Calculated properties

## AuCuS (Cmcm)
r2SCAN results
Voigt–Reuss–Hill shear modulus: 20.53 GPa
Young's modulus E in the Hill approximation: 55.74 GPa
Poisson's ratio (Hill): 0.357
polycrystalline longitudinal elastic wave velocity v_l: 3.254 km s⁻¹
isotropic aggregate V_S: 1.534 km s⁻¹
Debye temperature from elastic constants: 194.1 K

## Ru₇Zr (Fm-3m)
GFN1-xTB (tight binding) results
Voigt–Reuss–Hill shear modulus: 94.50 GPa
Young's modulus E in the Hill approximation: 237.8 GPa
C11: 238.3 GPa
C12: 127.0 GPa
C44: 134.7 GPa
Poisson's ratio (Hill): 0.258

## K₂Se₄SnZn (I-42m), same cell size and shape as Tl₂ZnSnSe₄
SevenNet-0 (machine-learned potential) results
Voigt–Reuss–Hill shear modulus: 7.35 GPa
Young's modulus E in the Hill approximation: 19.41 GPa
C11: 26.30 GPa
C12: 13.13 GPa
C13: 8.57 GPa
C33: 54.11 GPa

## AlCo₄Nb₃ (P4/mmm)
MACE-MPA-0 (machine-learned potential) results
Voigt–Reuss–Hill shear modulus: 72.55 GPa
Young's modulus E in the Hill approximation: 194.8 GPa
C11: 287.1 GPa
C12: 131.9 GPa
C13: 176.2 GPa
C33: 329.6 GPa

## Cd2Be4Se3S3 (P1)
PET-OMAD-S (machine-learned potential) results
Voigt–Reuss–Hill shear modulus: 37.01 GPa
Young's modulus E in the Hill approximation: 94.70 GPa
Poisson's ratio (Hill): 0.280
polycrystalline longitudinal elastic wave velocity v_l: 5.207 km s⁻¹
isotropic aggregate V_S: 2.880 km s⁻¹
Debye temperature from elastic constants: 361.7 K

## In2TeSe (P-6m2)
PET-OMat-S+D3(BJ) (machine-learned potential) results
Voigt–Reuss–Hill shear modulus: 12.02 GPa
Young's modulus E in the Hill approximation: 31.24 GPa
C11: 54.11 GPa
C12: 19.53 GPa
C13: 13.86 GPa
C33: 36.55 GPa

## Hf₅In₂N₃ (R-3m)
PET-OMat-S (machine-learned potential) results
Voigt–Reuss–Hill shear modulus: 88.32 GPa
Young's modulus E in the Hill approximation: 222.3 GPa
C11: 279.2 GPa
C12: 90.65 GPa
C13: 103.6 GPa
C33: 230.4 GPa

## ordered Hg₀.₅Zn₀.₅Te (P6₃mc)
Stillinger-Weber (force field) results
Voigt–Reuss–Hill shear modulus: 17.08 GPa
Young's modulus E in the Hill approximation: 45.81 GPa
C11: 77.63 GPa
C12: 38.72 GPa
C13: 32.91 GPa
C33: 69.34 GPa

## CrRu (Pm-3m)
PET-OMat-S (machine-learned potential) results
Voigt–Reuss–Hill shear modulus: 49.36 GPa
Young's modulus E in the Hill approximation: 132.9 GPa
C11: 149.2 GPa
C12: 140.7 GPa
C44: 144.8 GPa
Poisson's ratio (Hill): 0.346

## Al₃SSe₂ (P3m1), same cell size and shape as Ga₃Se₂S
r2SCAN+D3(BJ) results
Voigt–Reuss–Hill shear modulus: 22.87 GPa
Young's modulus E in the Hill approximation: 57.20 GPa
C11: 108.0 GPa
C12: 29.58 GPa
C13: 13.97 GPa

## Rb2Ag2HfSe4 (C222)
MACE-MPA-0 (machine-learned potential) results
Voigt–Reuss–Hill shear modulus: 9.32 GPa
Young's modulus E in the Hill approximation: 24.23 GPa
Poisson's ratio (Hill): 0.300
polycrystalline longitudinal elastic wave velocity v_l: 2.520 km s⁻¹
isotropic aggregate V_S: 1.347 km s⁻¹
Debye temperature from elastic constants: 141.6 K

## AuGaLa (P6₃/mmc)
SevenNet-l3i5 (machine-learned potential) results
Voigt–Reuss–Hill shear modulus: 21.31 GPa
Young's modulus E in the Hill approximation: 57.60 GPa
Poisson's ratio (Hill): 0.351
polycrystalline longitudinal elastic wave velocity v_l: 3.184 km s⁻¹
isotropic aggregate V_S: 1.524 km s⁻¹
Debye temperature from elastic constants: 175.8 K

## CsSbF₄ (cesium tetrafluoroantimonate) (C2)
PBEsol results
Voigt–Reuss–Hill shear modulus: 5.03 GPa
Young's modulus E in the Hill approximation: 13.64 GPa
Poisson's ratio (Hill): 0.355
polycrystalline longitudinal elastic wave velocity v_l: 2.303 km s⁻¹
isotropic aggregate V_S: 1.091 km s⁻¹

## CdO₆Sc₂Sn (R3)
SevenNet-l3i5 (machine-learned potential) results
Voigt–Reuss–Hill shear modulus: 59.07 GPa
Young's modulus E in the Hill approximation: 157.1 GPa
C11: 257.1 GPa
C12: 135.5 GPa
C13: 102.7 GPa
C33: 207.8 GPa

## ordered Hf₀.₅Zr₀.₅Ag₂ (Immm)
MACE-MPA-0 (machine-learned potential) results
Voigt–Reuss–Hill shear modulus: 41.85 GPa
Young's modulus E in the Hill approximation: 110.8 GPa
Poisson's ratio (Hill): 0.324
polycrystalline longitudinal elastic wave velocity v_l: 3.985 km s⁻¹
isotropic aggregate V_S: 2.033 km s⁻¹
Debye temperature from elastic constants: 253.4 K

## Au₂NiPd₄Pt (I4/mmm)
EAM (force field) results
Voigt–Reuss–Hill shear modulus: 48.64 GPa
Young's modulus E in the Hill approximation: 133.9 GPa
C11: 223.8 GPa
C12: 169.4 GPa
C13: 159.0 GPa
C33: 210.9 GPa

## Al₆Pb₅ (R-3c)
PBEsol results
Voigt–Reuss–Hill shear modulus: 17.75 GPa
Young's modulus E in the Hill approximation: 46.87 GPa
C11: 63.90 GPa
C12: 28.78 GPa
C13: 30.63 GPa
C33: 87.76 GPa

## C₄Nb₄Ti (I4/m)
MACE-MPA-0 (machine-learned potential) results
Voigt–Reuss–Hill shear modulus: 139.8 GPa
Young's modulus E in the Hill approximation: 353.1 GPa
C11: 422.6 GPa
C12: 141.6 GPa
C13: 139.3 GPa
C33: 560.6 GPa

## Ba₂Ca₂CdZn (Amm2)
PET-OMat-S (machine-learned potential) results
Voigt–Reuss–Hill shear modulus: 9.02 GPa
Young's modulus E in the Hill approximation: 22.47 GPa
Poisson's ratio (Hill): 0.245
polycrystalline longitudinal elastic wave velocity v_l: 2.720 km s⁻¹
isotropic aggregate V_S: 1.581 km s⁻¹
Debye temperature from elastic constants: 151.7 K

## chalcopyrite silver thioaluminate
PET-OMAD-S (machine-learned potential) results
Voigt–Reuss–Hill shear modulus: 18.31 GPa
Young's modulus E in the Hill approximation: 50.59 GPa
relative energy vs. the Ama2 polymorph: -92.93 meV atom⁻¹
Poisson's ratio (Hill): 0.382
polycrystalline longitudinal elastic wave velocity v_l: 4.897 km s⁻¹
isotropic aggregate V_S: 2.141 km s⁻¹

## Ga₂GeIn₂MgO₈ (Cm)
SevenNet-0 (machine-learned potential) results
remark: doubtful: it relaxed to a cell whose proportions differ from the given one's by over 8%
Voigt–Reuss–Hill shear modulus: 35.28 GPa
Young's modulus E in the Hill approximation: 96.10 GPa
Poisson's ratio (Hill): 0.362
polycrystalline longitudinal elastic wave velocity v_l: 5.401 km s⁻¹
isotropic aggregate V_S: 2.512 km s⁻¹
Debye temperature from elastic constants: 361.9 K

## MoNi₂ (P6/mmm)
EAM (force field) results
Voigt–Reuss–Hill shear modulus: 48.42 GPa
Young's modulus E in the Hill approximation: 129.2 GPa
C11: 222.5 GPa
C12: 102.7 GPa
C13: 65.64 GPa
C33: 255.9 GPa

## AuP₂Sn₄ (C2/m)
SevenNet-0 (machine-learned potential) results
Voigt–Reuss–Hill shear modulus: 15.06 GPa
Young's modulus E in the Hill approximation: 41.29 GPa
Poisson's ratio (Hill): 0.371
polycrystalline longitudinal elastic wave velocity v_l: 3.235 km s⁻¹
isotropic aggregate V_S: 1.465 km s⁻¹
Debye temperature from elastic constants: 168.6 K

## BaMn₂Si₂ (I4/mmm)
MACE-MPA-0 (machine-learned potential) results
remark: doubtful: it relaxed to a cell whose proportions differ from the given one's by over 8%
Voigt–Reuss–Hill shear modulus: 22.74 GPa
Young's modulus E in the Hill approximation: 60.36 GPa
Poisson's ratio (Hill): 0.327
polycrystalline longitudinal elastic wave velocity v_l: 4.236 km s⁻¹
isotropic aggregate V_S: 2.148 km s⁻¹
Debye temperature from elastic constants: 262.1 K

## LiNbCl₆ (lithium hexachloroniobate) (R-3)
PBEsol results
Voigt–Reuss–Hill shear modulus: 10.49 GPa
Young's modulus E in the Hill approximation: 25.23 GPa
C11: 24.74 GPa
C12: 4.82 GPa
C13: 8.77 GPa

## Ga₄Mn₃ (Immm)
MACE-MPA-0 (machine-learned potential) results
Voigt–Reuss–Hill shear modulus: 39.69 GPa
Young's modulus E in the Hill approximation: 102.7 GPa
Poisson's ratio (Hill): 0.293
polycrystalline longitudinal elastic wave velocity v_l: 4.315 km s⁻¹
isotropic aggregate V_S: 2.333 km s⁻¹
Debye temperature from elastic constants: 318.4 K

## C₆F₆ (P2₁/c)
r2SCAN+D3(BJ) results
Voigt–Reuss–Hill shear modulus: 4.40 GPa
Young's modulus E in the Hill approximation: 11.51 GPa
Poisson's ratio (Hill): 0.309

## CuFeO₃SeSr₂ (P4/nmm)
PET-OMat-S (machine-learned potential) results
Voigt–Reuss–Hill shear modulus: 40.96 GPa
Young's modulus E in the Hill approximation: 105.9 GPa
C11: 150.0 GPa
C12: 77.56 GPa
C13: 54.02 GPa
C33: 110.4 GPa

## MoTiV₄ (Cmmm)
PET-OMat-S (machine-learned potential) results
Voigt–Reuss–Hill shear modulus: 28.14 GPa
Young's modulus E in the Hill approximation: 79.80 GPa
Poisson's ratio (Hill): 0.418
polycrystalline longitudinal elastic wave velocity v_l: 5.461 km s⁻¹
isotropic aggregate V_S: 2.049 km s⁻¹
Debye temperature from elastic constants: 284.9 K

## Ir₇Ta (Fm-3m)
PET-OMat-S (machine-learned potential) results
Voigt–Reuss–Hill shear modulus: 193.5 GPa
Young's modulus E in the Hill approximation: 482.5 GPa
C11: 513.1 GPa
C12: 219.5 GPa
C44: 232.9 GPa
Poisson's ratio (Hill): 0.247

## RuCu2Al4 (Cmmm)
MACE-MPA-0 (machine-learned potential) results
Voigt–Reuss–Hill shear modulus: 76.47 GPa
Young's modulus E in the Hill approximation: 194.2 GPa
Poisson's ratio (Hill): 0.270
polycrystalline longitudinal elastic wave velocity v_l: 6.662 km s⁻¹
isotropic aggregate V_S: 3.741 km s⁻¹
Debye temperature from elastic constants: 507.2 K

## LuO₆SbZn₂ (R3)
MACE-MPA-0 (machine-learned potential) results
Voigt–Reuss–Hill shear modulus: 63.35 GPa
Young's modulus E in the Hill approximation: 140.8 GPa
C11: 219.8 GPa
C12: 69.54 GPa
C13: 11.27 GPa
C33: 56.85 GPa